Computed values

## aqueous [Ni(C7H4O3)(H2O)4], octahedral, triplet, ligand bound by 1 carboxyl O and 1 phenolic O; ligand, in any protonation state: salicylate
B3LYP-D4/C-PCM with no outer waters results
bond length from Ni to the ligand's phenolic O: 1.973 Å
bond length from Ni to the ligand's carboxyl O: 1.989 Å
shortest bond length from Ni to water: 2.125 Å
longest bond length from Ni to water: 2.143 Å